crystal & symmetry & case & method & remark & result \\
\hline
α-cristobalite SiO$_2$(101) with a single-silanol density of 4.9 nm⁻² & - & band of the antisymmetric deformation of CH3 bonded to In (4 modes per cell) at the reacting site after the step O-SiMe3* + InMe3 → O-InMe2* + SiMe4 (earlier: SiMe3(NMe2) binds at O-H and loses NMe2 as HNMe2), supercell cross-section 1.6 nm² & r²SCAN+rVV10 & such values missed their lab check in r2SCAN+rVV10; the product may have lower forms & intensity-weighted mean harmonic frequency 1446 cm^-1; harmonic frequency ω of the deuterated analog (D for H) 1047 cm^-1 \\
pristine W(110) slab & - & band of the C-C stretch of CH bonded to two C and Ru (mixed with the bend of CH bonded to two C and Ru; the higher in wavenumber of 2 such; 2 modes per cell) at the reacting site after the step RuCp2 → Ru(C5H5)* + C5H5*, supercell cross-section 1.1 nm² & PBEsol & such values missed their lab check in r2SCAN+rVV10; the product may have lower forms & intensity-weighted mean harmonic frequency 1352 cm^-1 \\
zinc blende ZnSe & F$\bar{4}$3m, No. 216 & $\mathrm{V_{Zn}}$–$\mathrm{Al_{Zn}}$ complex, charge -1, Cs symmetry, local vibrational mode: the highest of 3, mainly a stretch of Se-Al & PBEsol at r²SCAN's lattice & - & harmonic vibrational frequency (64-site supercell, single k-point) 369 cm^-1 \\
bare Ru(0001) & - & band of the C-C stretch of CH bonded to two C, Pt and Ru (mixed with the bend of CH bonded to two C, Pt and Ru; the lower in wavenumber of 2 such; 2 modes per cell) at the reacting site after the step Pt(MeCp)Me3 → C9H15Pt* + H* (Pt(MeCp)Me3 dissociates at a C-H bond of the ring's methyl), 1.0 nm² cell & r²SCAN+rVV10 & such values missed their lab check in r2SCAN+rVV10; the product may have lower forms & intensity-weighted mean harmonic frequency 955 cm^-1 \\
pristine Rh(111) slab & - & band of the symmetric N-H stretch of NH2 bonded to two Rh (2 modes per cell) at the reacting site after the step N2H4 → NH2* + NH2* (N2H4 dissociates at its N-N bond), supercell cross-section 1.0 nm² & rev-vdW-DF2 & such values missed their lab check in r2SCAN+rVV10; the product may have lower forms & intensity-weighted mean harmonic frequency 3295 cm^-1 \\
(0001)-oriented α-Al$_2$O$_3$ with a hydroxylated surface (15.3 bridging OH sites/nm²) & - & band of the bend of OH bonded to two Al (the higher in wavenumber of 2 such; 2 modes per cell) at the reacting site after the step O-H* + HfBr4 → O-HfBr3* + HBr, supercell cross-section 1.4 nm² & r²SCAN+rVV10 & such values missed their lab check in r2SCAN+rVV10; the product may have lower forms & intensity-weighted mean harmonic frequency 939 cm^-1 \\
zinc-blende GaP & F-43m & S on P's site next to interstitial H, charge 0, C3v symmetry, local vibrational mode: the highest of 3 found about its light atoms, mainly a stretch of Ga-H & HSE06 at r²SCAN's lattice & - & harmonic vibrational frequency (64-site supercell, single k-point) 1677 cm^-1 \\
β-Si3N4(0001) with 6.0 NH2 and 6.0 NH per nm² & - & band of the scissor of CH2 bonded to C and Ru (mixed with the antisymmetric deformation of CH3 bonded to C; 2 modes per cell) at the reacting site after the step Ru(dmbd)(CO)3 → Ru(dmbd)(CO)2* + CO (dmbd = 2,3-dimethylbutadiene), 1.5 nm² cell & PBEsol & such values missed their lab check in r2SCAN+rVV10; the product may have lower forms & intensity-weighted mean harmonic frequency 1432 cm^-1 \\
iridium(111) carrying a quarter monolayer of oxygen in fcc hollows, (2×2) & - & band of the rock of CH2 bonded to C and Ir (mixed with the skeletal bend at C bonded to three C and Pt; one mode per cell) at the reacting site after the step Pt(MeCp)Me3 → C9H15Pt* + H* (Pt(MeCp)Me3 dissociates at a C-H bond of the ring's methyl), supercell cross-section 1.0 nm² & r²SCAN+rVV10 & such values missed their lab check in r2SCAN+rVV10; the product may have lower forms; less sure, as it couples to atoms that were held & harmonic frequency 349 cm^-1; harmonic frequency ω of the deuterated analog (D for H) 297 cm^-1 \\
InGaZnO$_4$ (amorphous, surface OH: 6.9 nm⁻²) & - & band of the torsion of OH bonded to Ga (mixed with the Ga-O stretch of O bonded to two Ga and two Zn; one mode per cell) at the reacting site before the step O-H* + O-ZnEt* → (O)2Zn* + C2H6 (earlier: ZnEt2 binds at O-H and loses Et as C2H6), supercell cross-section 1.2 nm² & rev-vdW-DF2 & such values missed their lab check in r2SCAN+rVV10; one small patch, and a learned potential made the glass & harmonic frequency 277 cm^-1 \\
zinc blende ZnS & - & $\mathrm{H_{i}}$–$\mathrm{V_{Zn}}$ complex, charge -1, C3v symmetry, local vibrational mode: the 3rd highest of 3, mostly of atoms other than the defect's H, 2-fold degenerate, in a phonon gap & HSE06 at r²SCAN's lattice & its lab check passed, but had no case like this & harmonic vibrational frequency (64-site supercell, single k-point) 261 cm^-1 \\
otherwise H-covered Si(110) & - & band of the Si-H stretch of SiH bonded to three Si (2 modes per cell) at the reacting site after the step Ga(CH3)3(g) → Ga(CH3)2* + CH3* (at two bonded surface atoms (bare Si and bare Si)), 1.3 nm² cell & rev-vdW-DF2 & the product may have lower forms & intensity-weighted mean harmonic frequency 2048 cm^-1 \\
AlN(10-10), with one NH2 on each top Al and one H on each top N & - & band of the torsion of NH2 bonded to Al (mixed with the wag of NH2 bonded to Al; rock of NH2 bonded to Al; one mode per cell) at the reacting site before the step N-H* + MoO2Cl2 → N-MoO2Cl* + HCl, 0.9 nm² cell & PBEsol & less sure, as it couples to atoms that were held & harmonic frequency 622 cm^-1 \\
clean InAs(110) & - & band of the symmetric Mo-O stretch of O bonded to In and Mo (one mode per cell) at the reacting site after the step MoO2Cl2 → MoO2Cl* + Cl*, supercell cross-section 1.6 nm² & rev-vdW-DF2 & the product may have lower forms & harmonic frequency 874 cm^-1 \\
hafnon (HfSiO$_4$) & - & $\mathrm{V_{Si}}$–$\mathrm{P_{Si}}$ complex, charge 0, C1 symmetry, local vibrational mode: the 2nd highest of 2 & r2SCAN & its lab check passed, but had no case like this; may lie within the host's longitudinal optical band & harmonic vibrational frequency 1141 cm^-1 \\
clean GaN(10$\bar{1}$0) & - & band of the antisymmetric Ga-N stretch of N bonded to three Ga and Hf (mixed with the motion of the slab's own bonds; Ga-N stretch of N bonded to three Ga and Hf; the 2nd highest in wavenumber of 3 such; 2 modes per cell) at the reacting site after the step HfCl4 → HfCl3* + Cl*, supercell cross-section 1.0 nm² & rev-vdW-DF2 & the product may have lower forms & intensity-weighted mean harmonic frequency 600 cm^-1 \\